Computed values

- a-InGaZnO4, In atom (neighbours O at 2.07, 2.12, 2.13, 2.16 and 2.18 Å; nearest metal Zn at 3.19 Å; 4.91 Å from the defect) at an O vacancy holding one H (charge 0; as H on metal; the missing O was bonded to 2 In and 1 Zn; nearest metals In at 2.0 Å, In at 2.0 Å, Zn at 2.2 Å, Ga at 2.9 Å and Ga at 3.0 Å): r²SCAN (remark: not checked against measurements; a learned potential made the glass; it may ionize in a larger cell; this method's Ga and In couplings were 30 to 70% too small in two measured radicals; the isotropic part lacks core polarization; this form is never the stable one in HSE06) Fermi contact term for ¹¹⁵In 66.2 MHz, principal ¹¹⁵In hyperfine coupling constant of least magnitude 64.2 MHz, ¹¹⁵In hyperfine coupling tensor principal component (intermediate in magnitude) 64.6 MHz, largest-magnitude eigenvalue of the In-115 hyperfine matrix 69.8 MHz
- a-In–Ga–Zn–O with cation ratio In:Ga:Zn = 2:3:1, In atom (neighbours O at 2.08, 2.10, 2.10, 2.20, 2.25 and 2.26 Å; nearest metal Ga at 2.99 Å; 6.74 Å from the defect) at an O vacancy holding one H (charge 0; as H on metal; the missing O was bonded to 1 In, 2 Ga and 1 Zn; nearest metals Ga at 1.8 Å, Ga at 2.2 Å, In at 2.4 Å, Zn at 2.9 Å and Ga at 3.6 Å): LAK on r2SCAN geometries (remark: not checked against measurements; a learned potential made the glass; it may ionize in a larger cell; the isotropic part lacks core polarization; this form is never the stable one in HSE06) Fermi contact term for ¹¹⁵In 146 MHz, principal ¹¹⁵In hyperfine coupling constant of least magnitude 144 MHz, ¹¹⁵In hyperfine coupling tensor principal component (intermediate in magnitude) 144 MHz, largest-magnitude eigenvalue of the In-115 hyperfine matrix 150 MHz